First-principles data

Within DFT (r2SCAN), an O atom (bonded to 3 Ga; 2.94 Å from the defect) at an O vacancy (charge 0; the missing O was bonded to 3 Ga; nearest metals Ga at 1.4 Å, Ga at 1.6 Å, Ga at 2.8 Å, Ga at 3.2 Å and Ga at 3.4 Å) in amorphous indium-gallium oxide (1:5 In:Ga) (remark: not checked against measurements; a learned potential made the glass; with the core hole its sign may differ) is found to have an O 1s XPS binding energy shift (initial-state approximation) referenced to the mean of all O sites in the defect-free film of 0.54 eV and an initial-state O 1s core-level shift (CLS) from the same atom's binding energy in the pristine structure of 0.04 eV.
An O atom (bonded to 3 Ga; 1.57 Å from the defect) at interstitial H (charge +1; as a hydroxyl; nearest metals Ga at 2.5 Å, Ga at 2.6 Å, Ga at 2.6 Å, Ga at 2.7 Å and Ga at 3.3 Å) in amorphous gallium-zinc oxide (5:1 Ga:Zn) was studied in DFT (r2SCAN) (remark: not checked against measurements; a learned potential made the glass; includes a lasting rearrangement of the glass; without the cell's charged background, about 0.2 eV higher per unit of positive charge; with the core hole its sign may differ), where its O 1s XPS binding energy shift (initial-state approximation) referenced to the mean of all O sites in the defect-free film equals -0.05 eV and its initial-state O 1s core-level shift (CLS) from the same atom's binding energy in the pristine structure equals 0.08 eV.
An O atom (bonded to 2 Ga and 1 Zn; 3.58 Å from the defect) at an O vacancy holding one H (charge +1; as H on metal; the missing O was bonded to 2 Ga and 1 Zn; nearest metals Ga at 1.6 Å, Zn at 2.4 Å, Ga at 2.4 Å, Ga at 3.1 Å and Ga at 3.1 Å) in amorphous gallium-zinc oxide (2:1 Ga:Zn) was studied in DFT (r2SCAN) (remark: not checked against measurements; a learned potential made the glass; without the cell's charged background, about 0.2 eV higher per unit of positive charge; with the core hole its sign may differ), where its O 1s XPS binding energy shift (initial-state approximation) referenced to the mean of all O sites in the defect-free film equals 0.30 eV and its initial-state O 1s core-level shift (CLS) from the same atom's binding energy in the pristine structure equals 0.04 eV.
An O atom (bonded to 3 Zn; 2.80 Å from the defect) at interstitial H (charge -1; as a hydroxyl; nearest metals Zn at 2.4 Å, Zn at 2.5 Å, Ga at 2.6 Å, Zn at 2.7 Å and Ga at 3.2 Å) in amorphous gallium-zinc oxide (1:2 Ga:Zn) was studied in DFT (r2SCAN) (remark: not checked against measurements; a learned potential made the glass; the structure isn't a minimum in HSE06; metals trap two of the electrons, and in HSE06 such forms are almost never as stable as charge +1; includes a lasting rearrangement of the glass; without the cell's charged background, about 0.2 eV higher per unit of positive charge; with the core hole its sign may differ), where its O 1s XPS binding energy shift (initial-state approximation) referenced to the mean of all O sites in the defect-free film equals -0.91 eV and its initial-state O 1s core-level shift (CLS) from the same atom's binding energy in the pristine structure equals 0.04 eV.
Within DFT (r2SCAN), an O atom (bonded to 3 Ga; 2.64 Å from the defect) at interstitial H (charge +1; as a hydroxyl; nearest metals Zn at 2.3 Å, Ga at 2.3 Å, Zn at 2.8 Å, Ga at 2.9 Å and Ga at 3.0 Å) in amorphous phase of In-Ga-Zn-O with 1:3:2 cation stoichiometry (remark: not checked against measurements; a learned potential made the glass; includes a lasting rearrangement of the glass; without the cell's charged background, about 0.2 eV higher per unit of positive charge; with the core hole its sign may differ) is found to have an O 1s XPS binding energy shift (initial-state approximation) referenced to the mean of all O sites in the defect-free film of -0.51 eV and an initial-state O 1s core-level shift (CLS) from the same atom's binding energy in the pristine structure of -0.01 eV.
Within DFT (r2SCAN), an O atom (bonded to 2 In and 2 Zn; 2.49 Å from the defect) at interstitial H (charge -1; as a hydroxyl; nearest metals Zn at 2.5 Å, In at 2.6 Å, Zn at 2.9 Å, In at 2.9 Å and Zn at 3.4 Å) in amorphous phase of In-Ga-Zn-O with 1:1:4 cation stoichiometry (remark: not checked against measurements; a learned potential made the glass; metals trap two of the electrons, and in HSE06 such forms are almost never as stable as charge +1; includes a lasting rearrangement of the glass; without the cell's charged background, about 0.2 eV higher per unit of positive charge; with the core hole its sign may differ) is found to have an O 1s XPS binding energy shift (initial-state approximation) referenced to the mean of all O sites in the defect-free film of -0.39 eV and an initial-state O 1s core-level shift (CLS) from the same atom's binding energy in the pristine structure of -0.41 eV.
An O atom (bonded to 2 In and 1 Zn; 2.95 Å from the defect) at an O vacancy holding two H (charge +2; as one H on metal and a hydroxyl; the missing O was bonded to 2 In and 1 Ga; nearest metals Ga at 1.8 Å, In at 2.3 Å, In at 2.4 Å, Zn at 3.4 Å and Zn at 3.7 Å) in amorphous phase of In-Ga-Zn-O with 5:1:6 cation stoichiometry was studied in DFT (r2SCAN) (remark: not checked against measurements; a learned potential made the glass; without the cell's charged background, about 0.2 eV higher per unit of positive charge; with the core hole its sign may differ), where its O 1s XPS binding energy shift (initial-state approximation) referenced to the mean of all O sites in the defect-free film equals 0.11 eV and its initial-state O 1s core-level shift (CLS) from the same atom's binding energy in the pristine structure equals 0.36 eV.
An O atom (bonded to 3 In; 3.87 Å from the defect) at an O vacancy holding two H (charge 0; as two H on metals; the missing O was bonded to 2 In and 1 Zn; nearest metals Zn at 1.9 Å, In at 2.2 Å, In at 2.4 Å, Zn at 3.2 Å and In at 3.4 Å) in amorphous indium-zinc oxide (5:1 In:Zn) was studied in DFT (r2SCAN) (remark: not checked against measurements; a learned potential made the glass; the structure isn't a minimum in HSE06; with the core hole its sign may differ), where its O 1s XPS binding energy shift (initial-state approximation) referenced to the mean of all O sites in the defect-free film equals -0.06 eV and its initial-state O 1s core-level shift (CLS) from the same atom's binding energy in the pristine structure equals 0.22 eV.
Within DFT (r2SCAN), an O atom (bonded to 2 In and 1 Ga; to 1 In and 2 Ga without the defect; 2.57 Å from the defect) at an O vacancy holding one H (charge -1; as H on metal; the missing O was bonded to 3 Ga; nearest metals Ga at 1.9 Å, Ga at 2.2 Å, Ga at 2.5 Å, Ga at 2.5 Å and Ga at 2.9 Å) in amorphous In-Ga oxide (In:Ga = 1:2) (remark: not checked against measurements; a learned potential made the glass; metals trap two of the electrons, and in HSE06 such forms are almost never as stable as charge +1; includes a lasting rearrangement of the glass; without the cell's charged background, about 0.2 eV higher per unit of positive charge; with the core hole its sign may differ) is found to have an O 1s XPS binding energy shift (initial-state approximation) referenced to the mean of all O sites in the defect-free film of -0.43 eV and an initial-state O 1s core-level shift (CLS) from the same atom's binding energy in the pristine structure of -0.51 eV.
An O atom (bonded to 4 In; 2.96 Å from the defect) at an O vacancy holding one H (charge +1; as H on metal; the missing O was bonded to 2 In and 2 Zn; nearest metals Zn at 2.2 Å, Zn at 2.3 Å, In at 2.3 Å, In at 2.6 Å and In at 3.0 Å) in amorphous indium-zinc oxide (2:1 In:Zn) was studied in DFT (r2SCAN) (remark: not checked against measurements; a learned potential made the glass; without the cell's charged background, about 0.2 eV higher per unit of positive charge; with the core hole its sign may differ), where its O 1s XPS binding energy shift (initial-state approximation) referenced to the mean of all O sites in the defect-free film equals -0.07 eV and its initial-state O 1s core-level shift (CLS) from the same atom's binding energy in the pristine structure equals -0.04 eV.
Within DFT (r2SCAN), an O atom (bonded to 1 In and 2 Ga; 2.95 Å from the defect) at an O vacancy holding one H (charge +1; as H on metal; the missing O was bonded to 1 In, 1 Ga and 1 Zn; nearest metals Ga at 1.9 Å, Zn at 1.9 Å, In at 2.2 Å, Ga at 3.5 Å and Ga at 3.5 Å) in a-InGaZnO₄ (cooling rate 3 K/ps) (remark: not checked against measurements; a learned potential made the glass; without the cell's charged background, about 0.2 eV higher per unit of positive charge; with the core hole its sign may differ) is found to have an O 1s XPS binding energy shift (initial-state approximation) referenced to the mean of all O sites in the defect-free film of 0.60 eV and an initial-state O 1s core-level shift (CLS) from the same atom's binding energy in the pristine structure of 0.10 eV.
Within DFT (r2SCAN), an O atom (bonded to 2 In and 1 Ga; 2.66 Å from the defect) at an O vacancy holding one H (charge -1; as H on metal; the missing O was bonded to 2 In and 1 Ga; nearest metals Ga at 1.8 Å, In at 2.0 Å, In at 2.4 Å, In at 3.4 Å and In at 3.5 Å) in amorphous indium-gallium oxide (2:1 In:Ga) (remark: not checked against measurements; a learned potential made the glass; it may ionize in a larger cell; metals trap two of the electrons, and in HSE06 such forms are almost never as stable as charge +1; includes a lasting rearrangement of the glass; without the cell's charged background, about 0.2 eV higher per unit of positive charge; with the core hole its sign may differ) is found to have an O 1s XPS binding energy shift (initial-state approximation) referenced to the mean of all O sites in the defect-free film of -0.36 eV and an initial-state O 1s core-level shift (CLS) from the same atom's binding energy in the pristine structure of 0.33 eV.
An O atom (bonded to 3 In and 1 Zn; 3.14 Å from the defect) at interstitial H (charge -1; as H on metal; nearest metals Ga at 1.7 Å, Zn at 2.2 Å, In at 2.2 Å, Zn at 2.8 Å and In at 3.1 Å) in amorphous phase of In-Ga-Zn-O with 1:1:2 cation stoichiometry was studied in DFT (r2SCAN) (remark: not checked against measurements; a learned potential made the glass; usually not the lowest form at this charge; without the cell's charged background, about 0.2 eV higher per unit of positive charge; with the core hole its sign may differ), where its O 1s XPS binding energy shift (initial-state approximation) referenced to the mean of all O sites in the defect-free film equals 0.34 eV and its initial-state O 1s core-level shift (CLS) from the same atom's binding energy in the pristine structure equals 0.01 eV.
An O atom (bonded to 1 In and 3 Zn; 3.31 Å from the defect) at an O vacancy (charge +2; the missing O was bonded to 2 In and 2 Zn; nearest metals Zn at 2.1 Å, Zn at 2.3 Å, In at 2.4 Å, In at 2.4 Å and Zn at 2.8 Å) in amorphous indium-zinc oxide (1:2 In:Zn) was studied in DFT (r2SCAN) (remark: not checked against measurements; a learned potential made the glass; includes a lasting rearrangement of the glass; without the cell's charged background, about 0.2 eV higher per unit of positive charge; with the core hole its sign may differ), where its O 1s XPS binding energy shift (initial-state approximation) referenced to the mean of all O sites in the defect-free film equals 0.46 eV and its initial-state O 1s core-level shift (CLS) from the same atom's binding energy in the pristine structure equals 0.19 eV.
Within DFT (r2SCAN), an O atom (bonded to 1 In and 3 Zn; 2.90 Å from the defect) at an O vacancy (charge 0; the missing O was bonded to 2 In and 2 Zn; nearest metals In at 1.5 Å, Zn at 2.0 Å, In at 2.5 Å, Zn at 2.5 Å and Zn at 3.3 Å) in amorphous indium-zinc oxide (1:5 In:Zn) (remark: not checked against measurements; a learned potential made the glass; includes a lasting rearrangement of the glass; with the core hole its sign may differ) is found to have an O 1s XPS binding energy shift (initial-state approximation) referenced to the mean of all O sites in the defect-free film of 0.03 eV and an initial-state O 1s core-level shift (CLS) from the same atom's binding energy in the pristine structure of 0.10 eV.
Within DFT (r2SCAN), an O atom (bonded to 2 Ga and 1 Zn; 2.81 Å from the defect) at interstitial H (charge +1; as a hydroxyl; nearest metals Ga at 2.3 Å, In at 2.6 Å, Ga at 2.8 Å, Ga at 2.8 Å and Ga at 2.9 Å) in amorphous phase of In-Ga-Zn-O with 1:2:1 cation stoichiometry (remark: not checked against measurements; a learned potential made the glass; without the cell's charged background, about 0.2 eV higher per unit of positive charge; with the core hole its sign may differ) is found to have an O 1s XPS binding energy shift (initial-state approximation) referenced to the mean of all O sites in the defect-free film of 0.44 eV and an initial-state O 1s core-level shift (CLS) from the same atom's binding energy in the pristine structure of 0.22 eV.
Within DFT (r2SCAN), an O atom (bonded to 2 In and 2 Ga; to 2 In and 1 Ga without the defect; 3.71 Å from the defect) at an O vacancy with one H 2.1 Å away (charge -1; as H on metal; the missing O was bonded to 1 In and 3 Zn; the metals nearest to the vacant site are Zn at 1.6 Å, Zn at 1.9 Å, In at 2.0 Å, Zn at 2.7 Å and Zn at 3.3 Å) in amorphous In-Ga-Zn oxide (In:Ga:Zn = 3:1:1) (remark: not checked against measurements; a learned potential made the glass; it may ionize in a larger cell; metals trap two of the electrons, and in HSE06 such forms are almost never as stable as charge +1; without the cell's charged background, about 0.2 eV higher per unit of positive charge; with the core hole its sign may differ) is found to have an O 1s XPS binding energy shift (initial-state approximation) referenced to the mean of all O sites in the defect-free film of 0.30 eV and an initial-state O 1s core-level shift (CLS) from the same atom's binding energy in the pristine structure of -0.34 eV.
Within DFT (r2SCAN), an O atom (bonded to 1 Ga and 3 Zn; 3.50 Å from the defect) at interstitial H (charge -1; as a hydroxyl; nearest metals Zn at 2.2 Å, Zn at 2.3 Å, Zn at 2.3 Å, Zn at 2.4 Å and Zn at 2.5 Å) in amorphous Ga-Zn oxide (Ga:Zn = 1:5) (remark: not checked against measurements; a learned potential made the glass; it may ionize in a larger cell; metals trap two of the electrons, and in HSE06 such forms are almost never as stable as charge +1; without the cell's charged background, about 0.2 eV higher per unit of positive charge; with the core hole its sign may differ) is found to have an O 1s XPS binding energy shift (initial-state approximation) referenced to the mean of all O sites in the defect-free film of 0.17 eV and an initial-state O 1s core-level shift (CLS) from the same atom's binding energy in the pristine structure of -0.09 eV.
An O atom (bonded to 3 Ga; 2.37 Å from the defect) at an O vacancy holding two H (charge 0; as two H on metals; the missing O was bonded to 3 Ga; nearest metals Ga at 1.6 Å, Ga at 2.0 Å, Ga at 2.1 Å, Ga at 3.0 Å and Ga at 3.6 Å) in am-Ga₂O₃ was studied in DFT (r2SCAN) (remark: not checked against measurements; a learned potential made the glass; with the core hole its sign may differ), where its O 1s XPS binding energy shift (initial-state approximation) referenced to the mean of all O sites in the defect-free film equals 0.15 eV and its initial-state O 1s core-level shift (CLS) from the same atom's binding energy in the pristine structure equals -0.23 eV.
An O atom (bonded to 1 In, 1 Ga and 1 Zn; 3.80 Å from the defect) at an O vacancy with one H 2.6 Å away (charge -1; as H on metal; the missing O was bonded to 3 In and 1 Zn; the metals nearest to the vacant site are In at 1.8 Å, Zn at 2.3 Å, In at 2.3 Å, In at 2.6 Å and Zn at 2.8 Å) in amorphous phase of In-Ga-Zn-O with 2:1:3 cation stoichiometry was studied in DFT (r2SCAN) (remark: not checked against measurements; a learned potential made the glass; it may ionize in a larger cell; metals trap two of the electrons, and in HSE06 such forms are almost never as stable as charge +1; without the cell's charged background, about 0.2 eV higher per unit of positive charge; with the core hole its sign may differ), where its O 1s XPS binding energy shift (initial-state approximation) referenced to the mean of all O sites in the defect-free film equals 0.11 eV and its initial-state O 1s core-level shift (CLS) from the same atom's binding energy in the pristine structure equals 0.00 eV.
An O atom (bonded to 2 Ga and 2 Zn; 2.96 Å from the defect) at interstitial H (charge +1; as a hydroxyl; nearest metals Zn at 2.3 Å, Zn at 2.4 Å, Zn at 2.5 Å, Zn at 2.6 Å and In at 2.8 Å) in amorphous phase of In-Ga-Zn-O with 1:3:6 cation stoichiometry was studied in DFT (r2SCAN) (remark: not checked against measurements; a learned potential made the glass; includes a lasting rearrangement of the glass; without the cell's charged background, about 0.2 eV higher per unit of positive charge; with the core hole its sign may differ), where its O 1s XPS binding energy shift (initial-state approximation) referenced to the mean of all O sites in the defect-free film equals 0.73 eV and its initial-state O 1s core-level shift (CLS) from the same atom's binding energy in the pristine structure equals -0.10 eV.
An O atom (bonded to 3 In; 2.44 Å from the defect) at an O vacancy (charge +2; the missing O was bonded to 3 In; nearest metals In at 2.1 Å, In at 2.2 Å, In at 2.4 Å, In at 2.8 Å and In at 3.3 Å) in am-In₂O₃ was studied in DFT (r2SCAN) (remark: not checked against measurements; a learned potential made the glass; without the cell's charged background, about 0.2 eV higher per unit of positive charge; with the core hole its sign may differ), where its O 1s XPS binding energy shift (initial-state approximation) referenced to the mean of all O sites in the defect-free film equals -0.01 eV and its initial-state O 1s core-level shift (CLS) from the same atom's binding energy in the pristine structure equals 0.48 eV.
An O atom (bonded to 1 In and 3 Zn; to 1 In and 2 Zn without the defect; 3.13 Å from the defect) at an O vacancy with one H 3.7 Å away (charge -1; as H on metal; the missing O was bonded to 4 Zn; the metals nearest to the vacant site are Zn at 1.3 Å, Zn at 1.7 Å, Zn at 1.7 Å, Zn at 2.8 Å and In at 3.3 Å) in amorphous indium-zinc oxide (1:3 In:Zn) was studied in DFT (r2SCAN) (remark: not checked against measurements; a learned potential made the glass; it may ionize in a larger cell; metals trap two of the electrons, and in HSE06 such forms are almost never as stable as charge +1; includes a lasting rearrangement of the glass; without the cell's charged background, about 0.2 eV higher per unit of positive charge; with the core hole its sign may differ), where its O 1s XPS binding energy shift (initial-state approximation) referenced to the mean of all O sites in the defect-free film equals 0.05 eV and its initial-state O 1s core-level shift (CLS) from the same atom's binding energy in the pristine structure equals 0.31 eV.
Within DFT (r2SCAN), an O atom (bonded to 3 In; 3.37 Å from the defect) at interstitial H (charge -1; as a hydroxyl; nearest metals Ga at 2.3 Å, In at 2.6 Å, In at 2.8 Å, Ga at 3.0 Å and In at 3.3 Å) in amorphous indium-gallium oxide (3:1 In:Ga) (remark: not checked against measurements; a learned potential made the glass; the structure isn't a minimum in HSE06; it may ionize in a larger cell; metals trap two of the electrons, and in HSE06 such forms are almost never as stable as charge +1; includes a lasting rearrangement of the glass; without the cell's charged background, about 0.2 eV higher per unit of positive charge; with the core hole its sign may differ) is found to have an O 1s XPS binding energy shift (initial-state approximation) referenced to the mean of all O sites in the defect-free film of 0.09 eV and an initial-state O 1s core-level shift (CLS) from the same atom's binding energy in the pristine structure of 0.03 eV.
An O atom (bonded to 3 In and 1 Ga; 2.86 Å from the defect) at an O vacancy holding one H (charge -1; as H on metal; the missing O was bonded to 2 In and 1 Ga; nearest metals Ga at 1.7 Å, In at 1.8 Å, In at 2.2 Å, Ga at 3.1 Å and Ga at 3.4 Å) in amorphous In-Ga-Zn oxide (In:Ga:Zn = 3:2:1) was studied in DFT (r2SCAN) (remark: not checked against measurements; a learned potential made the glass; it may ionize in a larger cell; metals trap two of the electrons, and in HSE06 such forms are almost never as stable as charge +1; without the cell's charged background, about 0.2 eV higher per unit of positive charge; with the core hole its sign may differ), where its O 1s XPS binding energy shift (initial-state approximation) referenced to the mean of all O sites in the defect-free film equals -0.23 eV and its initial-state O 1s core-level shift (CLS) from the same atom's binding energy in the pristine structure equals 0.01 eV.
An O atom (bonded to 2 In and 1 Zn; to 3 In and 1 Zn without the defect; 3.62 Å from the defect) at an O vacancy (charge 0; the missing O was bonded to 2 In and 2 Ga; nearest metals In at 1.9 Å, Ga at 2.1 Å, Ga at 2.2 Å, In at 2.4 Å and Zn at 2.9 Å) in amorphous phase of In-Ga-Zn-O with 2:1:2 cation stoichiometry was studied in DFT (r2SCAN) (remark: not checked against measurements; a learned potential made the glass; it may ionize in a larger cell; with the core hole its sign may differ), where its O 1s XPS binding energy shift (initial-state approximation) referenced to the mean of all O sites in the defect-free film equals -0.50 eV and its initial-state O 1s core-level shift (CLS) from the same atom's binding energy in the pristine structure equals -0.05 eV.
An O atom (bonded to 1 In, 1 Ga and 1 Zn; 3.45 Å from the defect) at an O vacancy (charge +2; the missing O was bonded to 2 Ga and 1 Zn; nearest metals Zn at 2.2 Å, In at 2.5 Å, Ga at 2.7 Å, Ga at 3.0 Å and Zn at 3.2 Å) in amorphous phase of In-Ga-Zn-O with 2:3:1 cation stoichiometry was studied in DFT (r2SCAN) (remark: not checked against measurements; a learned potential made the glass; without the cell's charged background, about 0.2 eV higher per unit of positive charge; with the core hole its sign may differ), where its O 1s XPS binding energy shift (initial-state approximation) referenced to the mean of all O sites in the defect-free film equals -0.20 eV and its initial-state O 1s core-level shift (CLS) from the same atom's binding energy in the pristine structure equals 0.03 eV.
An O atom (of a hydroxyl; neighbours Zn at 2.20 Å (which has 5 O), In at 2.25 Å (6 O), In at 2.32 Å (5 O), In at 2.46 Å (6 O); H at 0.975 Å; 0.98 Å from the defect) at interstitial H (charge +1; as a hydroxyl; nearest metals Zn at 2.6 Å, In at 2.6 Å, In at 2.7 Å, In at 2.7 Å and In at 2.8 Å) in amorphous phase of In-Ga-Zn-O with 5:1:3 cation stoichiometry was studied in DFT (r2SCAN) (remark: not checked against measurements; a learned potential made the glass; without the cell's charged background, about 0.2 eV higher per unit of positive charge; with the core hole its sign may differ), where its O 1s XPS binding energy shift (initial-state approximation) referenced to the mean of all O sites in the defect-free film equals 0.92 eV and its initial-state O 1s core-level shift (CLS) from the same atom's binding energy in the pristine structure equals 1.39 eV.